Simulation summary

Crystal, Symmetry, Case, Method, Remark, Result
"gallium zinc oxide (amorphous, 2 Ga per 1 Zn)", -, "Ga atom (bonded to 4 O; 2.76 Å from the defect) at an O vacancy (charge +2; the missing O was bonded to 3 Ga; nearest metals Ga at 2.2 Å, Ga at 2.2 Å, Ga at 2.8 Å, Ga at 3.3 Å and Zn at 3.4 Å)", r²SCAN, such values missed their lab check; a learned potential made the glass; includes a lasting rearrangement of the glass, ⁷¹Ga C_Q 37.6 MHz; asymmetry parameter η of the electric field gradient tensor 0.40
amorphous indium gallium zinc oxide with an atomic ratio of In:Ga:Zn = 4:1:1, -, "O atom (bonded to 3 In and 1 Ga; 2.87 Å from the defect) at interstitial H (charge +1; as a hydroxyl; nearest metals Ga at 2.4 Å, In at 2.6 Å, In at 2.6 Å, In at 2.9 Å and Ga at 3.2 Å)", LAK on r2SCAN geometries, such values missed their lab check; a learned potential made the glass, ¹⁷O C_Q -3.34 MHz
amorphous indium gallium zinc oxide with an atomic ratio of In:Ga:Zn = 5:1:3, -, "In atom (bonded to 6 O; 2.60 Å from the defect) at interstitial H (charge -1; as a hydroxyl; nearest metals In at 2.5 Å, In at 2.6 Å, In at 2.6 Å, In at 2.7 Å and Zn at 3.4 Å)", LAK on r2SCAN geometries, "such values missed their lab check, which had only other elements; a learned potential made the glass; it may ionize in a larger cell; metals trap two of the electrons, and in HSE06 such forms are almost never as stable as charge +1; includes a lasting rearrangement of the glass", ¹¹⁵In NMR quadrupolar coupling parameter C_Q -169 MHz
copper, Fm-3m, "Cl_Cu-N_i pair, cell with 108 lattice sites, defect–defect distance 3.84 Å, 1 bridging host atom, N 6-fold coordinated to Cu", r²SCAN, -, shortest N-Cu interatomic distance 1.90 Å
amorphous SiO2 with a surface OH density of 4.1 nm⁻², -, "O atom (in a molecule with no bond to the surface; bonded to C; accepting 2 H bonds from O) of intact adsorbed HCOOH, adsorbate coverage of 0.69 per nm²", r2SCAN ΔSCF on r2SCAN+rVV10 geometries, "its lab check passed, but had no case like this; one small patch, and a learned potential made the glass; the surface is metastable, as it has a lower form", O 1s XPS peak position on a binding-energy scale zeroed at the adsorbate-free surface's vacuum level and calibrated with one measured line 538.80 eV; E_B(O 1s) − E_B(substrate O 1s) 0.60 eV; initial-state O 1s chemical shift referenced to the substrate signal 0.29 eV; O 1s final-state shift vs. the substrate line 0.31 eV
single In impurity atom in a bond-switched amorphous SiO2 network at ordinary density, -, averaged over the lowest-energy site in each cell, PBEsol on r2SCAN geometries, not checked against measurements; the glass is a bond-switching model, (+1/0) defect level above the top of the valence band 4.74 eV
α-silicon nitride, P31c, "Si-site Pb, 6c Wyckoff site, 4 N neighbors at an average of 1.74 Å, chemical potentials referenced to the elemental phases (Δμ_i = 0)", r2SCAN with HSE06 band edges, not converged with the cell's size; not checked against measurements, E_form (E_F at midgap) 7.07 eV; thermodynamically stable charge state at E_F = E_VBM + E_g/2 0.00 e
gas-phase dissociation Si(OMe)3(OtBu) → Si(OMe)2(OtBu) + OCH3, -, -, r2SCAN-D4//ωB97X-D3(BJ), not checked against measurements, bond dissociation energy at 0 K 4.97 eV